DFT results

magnesium cadmium sulfide (MgCd$_{2}$S$_{3}$) (Cmc2$_{1}$); hybrid DFT (HSE06); magnetization M: 0.00 μB per atom
silver zinc indium telluride (AgZnInTe$_{3}$) (Cm); hybrid DFT (HSE06); maximum phonon frequency ω$_{max}$ at Γ (HSE06, no NAC): 184 1/cm; HSE06 integrated intensity of the strongest infrared band: 147 km/mol per formula unit; summed intensity of all IR-active modes per unit volume with the HSE06 hybrid functional: 3.79 km/mol per Å³; strongest IR line intensity normalized to the sum of all IR intensities, calculated with HSE06: 20 %
CdP$_{2}$Sn chalcopyrite; strained cells' stresses (r2SCAN+rVV10); P-wave modulus M as provided to AMSET: 109 GPa
(10-11)-oriented rhombohedral Ni$_{3}$S$_{2}$ surface, ISPIN = 1; DFT (r2SCAN); WF: 4.65 eV